Calculated properties

Formula, Symmetry, Case, Functional, Result
monoclinic SnHfS₂Se₂, Cm, -, r²SCAN+rVV10, density of states within about 0.2 eV of the Fermi level 0.084 states/eV per atom
orthorhombic PbCu₂Se₂Te, Imm2, -, PET-MAD-S 1.6 (machine-learned potential), shear modulus (Hill average) 12.53 GPa; Young's modulus (Hill average) 34.84 GPa; Poisson's ratio (Hill average) 0.390; longitudinal speed of sound in a polycrystal 3.250 km/s; transverse speed of sound in a polycrystal 1.379 km/s; elastic Debye temperature 156.6 K
orthorhombic RhPdBaGe₂, F222, at 1 GPa, DFT (r2SCAN), density of states within about 0.4 eV of the Fermi level 0.526 states/eV per atom
Mg2V3O8, C2/m, -, GAM, magnetic moment 0.08 μB per atom